| Crystal | Method | P-F distance in the transition state (breaking bond) [Å] | Magnitude of the transition state's imaginary frequency (rigid slab) [cm-1] | Net Bader charge on the adsorbate in the transition state [e] | Zero-point correction to the forward barrier [eV] |
|---|---|---|---|---|---|
| elementary step PF$_{2}$O* + * → PFO* + F* on Rh(111) | rev-vdW-DF2 | 2.25 | 169 | -0.57 | -0.04 |